Calculated properties

## (001)-oriented Pb₂PdCl₆ surface in P2₁/c, 4.0-Å-thick slab
rev-vdW-DF2 results
remark: doubtful: it includes the strain energy of another functional's geometry
surface energy per unit area: 0.22 J/m^2

## (110)-oriented MgScZr₂ surface in Pmm2, 10.3-Å-thick slab
HSE06 results
remark: doubtful: it includes the strain energy of another functional's geometry
surface energy per unit area: 1.44 J/m^2

## (110)-oriented Co₂PtNiAl₂ surface in P4mm, 7.9-Å-thick slab
r²SCAN results
surface energy per unit area: 2.04 J/m^2

## (10-10)-oriented BaMgAu surface in P-62m, 14.0-Å-thick slab
MACE-MPA-0 (machine-learned potential) results
surface energy per unit area: 0.41 J/m^2

## (100)-oriented Ta₄WC₅ surface in C2/m, 18.0-Å-thick slab
vdW-DF-cx results
remark: doubtful: it includes the strain energy of another functional's geometry
surface energy per unit area: 3.71 J/m^2

## HoRu2Ge2 in I4/mmm, (100) surface, 4.2 Å film
PET-OMat-S (machine-learned potential) results
surface energy per unit area: 1.65 J/m^2

## (001)-oriented MgIr₂O₆ surface in P4₂/mnm, 18.5-Å-thick slab
PBEsol results
surface energy per unit area: 2.47 J/m^2

## (010)-oriented Si₂CGe surface in Cm, 6.6-Å-thick slab
PET-MAD-S 1.6 (machine-learned potential) results
surface energy per unit area: 1.31 J/m^2